DFT results

Neutral Va_Hf in ordered Hf₀.₅Zr₀.₅ in P-6m2 (36-atom simulation cell) was studied in DFT (PBE), where its near-Fermi-level density of states (DOS, window half-width ≈ 0.4 eV) equals 1.047 states/eV per atom.